Calculated properties

cubic Nb$_{3}$Al (Pm$\bar{3}$n), Al randomly substituted for Nb, mean over directions with stationary atoms, defect-to-lattice-site ratio 6.2:100, or 8% of the niobium positions by r2SCAN + Kubo-Greenwood on PBEsol geometries => residual (zero-temperature) resistivity 76.4 μΩ-cm, concentration-normalised residual resistivity of the defects 12 μΩ cm per % of sites